Simulation summary

Calculations on Ba8Ag2Ga (space group Cm) with r2SCAN yield a silver electric field gradient (V_zz) of -6.23 ×10²¹ V/m², an EFG asymmetry parameter η at the Ag site of 0.43, a gallium electric field gradient (V_zz) of 3.94 ×10²¹ V/m², an EFG asymmetry parameter η at the Ga site of 0.16, an abs(C_Q) for Ga of 16.3 MHz and a highest Ga NQR frequency of 8.18 MHz.